Simulation summary

At the DD-PBE0 on HSE06 geometries level, a N vacancy defect neighboring a Mn atom occupying a Ga lattice site in α-gallium nitride (charge +3, spin 2, about Cs symmetry, nucleus: Ga with 4 N at 1.94 to 1.97 Å, 3.34 Å from the atom with the most spin) (remark: the isotropic part lacks core polarization) shows an isotropic ⁶⁹Ga hyperfine coupling a of 19.6 MHz and an axial ⁶⁹Ga hyperfine coupling b (A∥ = a + 2b) of 1.15 MHz.